With PBE+D3, we obtain for magnesium zinc cadmium selenide (MgZn<sub>4</sub>CdSe<sub>6</sub>) (C2) (remark: doubtful: it includes the strain energy of another functional's geometry) a formation enthalpy of -0.77 eV/atom.

Calculations on titanium tungsten oxide (TiWO<sub>5</sub>) (I4mm) with DFT-LDA (remark: doubtful: it includes the strain energy of another functional's geometry) yield a formation enthalpy of -2.65 eV/atom.

With DFT (PBEsol), we obtain for beryllium copper hydride (Be<sub>2</sub>CuH<sub>6</sub>) (C222) a formation enthalpy of 0.19 eV/atom.

With PBE+U, we obtain for Na3PtMnO4 (Cmcm) a formation enthalpy of -1.61 eV/atom.

Calculations on SnSi<sub>4</sub>C<sub>5</sub> (I-4m2) with PBE+D3(BJ) (remark: doubtful: it includes the strain energy of another functional's geometry) yield a formation enthalpy of -0.03 eV/atom.

Calculations on NaBS<sub>2</sub> (Pmc2<sub>1</sub>) with rev-vdW-DF2 yield a formation enthalpy of -0.71 eV/atom.

With r2SCAN meta-GGA, we obtain for Sn<sub>2</sub>Ge<sub>3</sub>C<sub>3</sub> (P3m1) a formation enthalpy of 0.68 eV/atom.

With DFT (PBE), we obtain for Pd<sub>4</sub>GeSi (P-6m2) a formation enthalpy of -0.44 eV/atom.

With MACE-MPA-0 (machine-learned potential), we obtain for barium palladium phosphide (BaPd<sub>2</sub>P<sub>2</sub>) (I4/mmm) (started as I4/mmm) a formation enthalpy of -0.76 eV/atom.

With DFT (PBE), we obtain for titanium hafnium silicide (Ti<sub>3</sub>HfSi<sub>4</sub>) (Pmmm) a formation enthalpy of -0.50 eV/atom.

With PET-OMAD-S (machine-learned potential), we obtain for InAl (Cmmm) a formation enthalpy of 0.20 eV/atom.

With DFT (PBE), we obtain for barium titanium tin oxide (Ba<sub>2</sub>TiSnO<sub>6</sub>) (P4/mmm) a formation enthalpy of -2.63 eV/atom.

Calculations on marcasite FeTe<sub>2</sub> with SevenNet-0 (machine-learned potential) (remark: doubtful: it includes the strain energy of another functional's geometry) yield a formation enthalpy of -0.22 eV/atom. In experiments on it, the formation enthalpy is -17.3 kcal/mol (ε, 298 K).

Calculations on Cd<sub>3</sub>SeTe<sub>2</sub> (P-3m1) with MACE-MPA-0 (machine-learned potential) yield a formation enthalpy of -0.36 eV/atom.

Calculations on RuNiGe2 (P21) with DFT (PBE) yield a formation enthalpy of -0.27 eV/atom.

With PBE+U, we obtain for BaMn4O9 (Pmmn) a formation enthalpy of -1.99 eV/atom.